Calculated properties

compound, case, theory, remark, Arrhenius activation energy of molecular desorption (250 °C) [eV], log10 of the rate constant of molecular desorption in s⁻¹ (150 °C), log10 of the rate constant of molecular desorption in s⁻¹ (250 °C), log10 of the rate constant of molecular desorption in s⁻¹ (350 °C), log10 of the rate constant of molecular desorption in s⁻¹ (450 °C)
dried a-SiO₂ substrate with strained Si exposed at the surface and free OH at 1.4 groups/nm², "SiHCl3 adsorbed, 1.45 nm² of surface per supercell", transition-state theory on optB88-vdW//r2SCAN+rVV10, not checked against measurements; one patch of a glass that a learned potential made; the slab has a lower form, 0.62, 8.5, 10.0, 10.9, 11.6